Relaxed structures from a DFT study of cyclo[CCCH2CHCCHCH2CH] adsorbed on Pt(111)

They can include metastable forms and reference structures, such as a clean host or a free molecule. Learned potentials proposed many of the starting structures, and made any amorphous part.

A slab (C8H7Pt76), relaxed in rev-vdW-DF2 with the first 38 atoms held:
91
Lattice="12.1874 0 0 -6.0937 10.5546 0 0 0 22.5" pbc="T T F"
Pt 0 0 6
Pt 4.811 0.555 6
Pt 9.622 1.111 6
Pt 2.245 1.667 6
Pt 7.056 2.222 6
Pt -0.321 2.777 6
Pt 4.49 3.333 6
Pt 9.301 3.889 6
Pt 1.924 4.444 6
Pt 6.735 5 6
Pt -0.641 5.555 6
Pt 4.169 6.111 6
Pt -3.207 6.666 6
Pt 1.604 7.222 6
Pt 6.414 7.777 6
Pt -0.962 8.333 6
Pt 3.849 8.888 6
Pt -3.528 9.444 6
Pt 1.283 9.999 6
Pt 3.207 0.37 8.283
Pt 8.018 0.926 8.283
Pt 0.641 1.481 8.283
Pt 5.452 2.037 8.283
Pt 10.263 2.592 8.283
Pt 2.886 3.148 8.283
Pt 7.697 3.703 8.283
Pt 0.321 4.259 8.283
Pt 5.132 4.814 8.283
Pt -2.245 5.37 8.283
Pt 2.566 5.925 8.283
Pt 7.377 6.481 8.283
Pt 0 7.036 8.283
Pt 4.811 7.592 8.283
Pt -2.566 8.147 8.283
Pt 2.245 8.703 8.283
Pt -5.132 9.258 8.283
Pt -0.321 9.814 8.283
Pt 4.49 10.369 8.283
Pt 1.624 0.164 10.523
Pt 6.439 0.76 10.537
Pt 3.861 1.85 10.53
Pt 6.093 3.531 10.542
Pt -1.266 4.065 10.541
Pt 5.759 6.277 10.536
Pt 5.464 9.046 10.531
Pt 2.907 10.19 10.525
Pt 11.252 1.295 10.552
Pt 8.683 2.446 10.581
Pt 1.296 2.957 10.556
Pt 3.486 4.62 10.601
Pt 8.372 5.176 10.625
Pt 0.962 5.732 10.572
Pt -1.59 6.853 10.556
Pt 3.17 7.393 10.593
Pt -4.148 7.917 10.574
Pt 0.658 8.515 10.555
Pt -1.894 9.62 10.556
Pt 4.837 0.614 12.838
Pt 9.639 1.057 12.826
Pt 2.291 1.642 12.827
Pt 7.07 2.242 12.846
Pt -0.695 5.463 12.805
Pt 6.427 7.758 12.841
Pt 3.872 8.873 12.834
Pt -3.53 9.483 12.831
Pt 1.324 10.034 12.812
Pt 6.114 10.503 12.828
Pt -0.278 2.648 12.883
Pt 4.513 3.339 12.854
Pt 6.748 5.002 12.852
Pt 4.196 6.105 12.861
Pt -0.945 8.472 12.867
Pt 1.97 4.414 13.006
Pt -3.201 6.75 12.99
Pt 1.65 7.219 12.982
Pt 9.314 3.776 13.06
C -0.41 4.015 14.34
C -0.66 7.134 14.338
C -1.853 6.385 14.453
C -1.803 4.004 14.904
C 0.931 4.401 14.87
C 0.698 7.015 14.891
H 1.394 3.576 15.438
H 1.023 7.917 15.43
H 10.153 3.128 15.529
C -2.181 5.355 15.516
C 1.109 5.731 15.615
H 8.936 5.381 15.76
H 2.174 5.822 15.877
H -1.616 5.545 16.449
H 0.561 5.675 16.58

A slab (C8H7Pt76), relaxed in rev-vdW-DF2 with the first 38 atoms held:
91
Lattice="12.1874 0 0 -6.0937 10.5546 0 0 0 22.5" pbc="T T F"
Pt 0 0 6
Pt 4.811 0.555 6
Pt 9.622 1.111 6
Pt 2.245 1.667 6
Pt 7.056 2.222 6
Pt -0.321 2.777 6
Pt 4.49 3.333 6
Pt 9.301 3.889 6
Pt 1.924 4.444 6
Pt 6.735 5 6
Pt -0.641 5.555 6
Pt 4.169 6.111 6
Pt -3.207 6.666 6
Pt 1.604 7.222 6
Pt 6.414 7.777 6
Pt -0.962 8.333 6
Pt 3.849 8.888 6
Pt -3.528 9.444 6
Pt 1.283 9.999 6
Pt 3.207 0.37 8.283
Pt 8.018 0.926 8.283
Pt 0.641 1.481 8.283
Pt 5.452 2.037 8.283
Pt 10.263 2.592 8.283
Pt 2.886 3.148 8.283
Pt 7.697 3.703 8.283
Pt 0.321 4.259 8.283
Pt 5.132 4.814 8.283
Pt -2.245 5.37 8.283
Pt 2.566 5.925 8.283
Pt 7.377 6.481 8.283
Pt 0 7.036 8.283
Pt 4.811 7.592 8.283
Pt -2.566 8.147 8.283
Pt 2.245 8.703 8.283
Pt -5.132 9.258 8.283
Pt -0.321 9.814 8.283
Pt 4.49 10.369 8.283
Pt 6.418 0.737 10.534
Pt 11.233 1.266 10.524
Pt 3.856 1.839 10.534
Pt 1.286 2.942 10.531
Pt 3.543 4.622 10.534
Pt 0.981 5.73 10.507
Pt 3.204 7.404 10.527
Pt 2.878 10.17 10.534
Pt 1.626 0.148 10.564
Pt 8.673 2.42 10.584
Pt 6.107 3.53 10.557
Pt -1.296 4.044 10.552
Pt 8.36 5.171 10.589
Pt 5.798 6.295 10.584
Pt -1.606 6.848 10.56
Pt -4.148 7.933 10.586
Pt 0.595 8.506 10.594
Pt 5.468 9.036 10.565
Pt -1.926 9.61 10.565
Pt -0.528 5.481 12.744
Pt 12.166 0.013 12.832
Pt 4.816 0.557 12.832
Pt 9.629 1.064 12.838
Pt 2.249 1.672 12.84
Pt 7.042 2.17 12.835
Pt -0.294 2.73 12.84
Pt 4.467 3.3 12.834
Pt 1.953 4.418 12.831
Pt 4.149 6.108 12.829
Pt 1.629 7.202 12.835
Pt 3.837 8.873 12.84
Pt 1.293 9.979 12.842
Pt 6.635 4.937 12.919
Pt -3.192 6.468 12.889
Pt -3.561 9.496 12.913
Pt 9.325 3.762 13.024
Pt 6.387 7.805 12.951
Pt -0.931 8.338 13.002
C -2.16 7.61 14.442
C -3.506 8.073 14.355
C 8.803 5.193 14.559
C 7.342 5.149 14.862
C 7.316 7.772 14.874
H -0.543 6.445 15.311
H 7.019 4.261 15.429
H 6.891 8.636 15.406
C -1.604 6.68 15.522
C -2.491 5.482 15.59
C 6.922 6.455 15.563
H 5.829 6.47 15.69
H -1.607 7.195 16.503
H -2.652 4.994 16.559
H 7.363 6.442 16.584
